| Compound | Space group | Case | Theory | Remark | Lattice heat conductivity for 1 × 10¹⁷ defects per cubic centimetre at 300 K [W/m-K] | Lattice component of the thermal conductivity at 300 K with 1 × 10¹⁸ defects per cm³ [W/m-K] | Phonon contribution to the thermal conductivity at 300 K with 1 × 10¹⁹ defects per cm³ [W/m-K] | k$_{ph}$ (300 K, defect conc. 1e20 cm⁻³) [W/m-K] | κ$_L$ at 300 K with 1 × 10²¹ defects/cm³ [W/m-K] |
|---|---|---|---|---|---|---|---|---|---|
| ZnInGaO$_4$ | R3m | sodium dopant on a zinc site, ordered model, charge -1, no free-carrier scattering, averaged over directions | HSE06 (partly with r2SCAN force constants) + T-matrix and Boltzmann transport | the same calculation in r2SCAN missed its lab check on dopants that give free carriers; the defect's scattering is probably a little low; the change in the bonds probably reaches beyond the atoms calculated; the real, disordered material conducts heat much less well | 25.4 | 25.4 | 25.2 | 23.4 | 16.1 |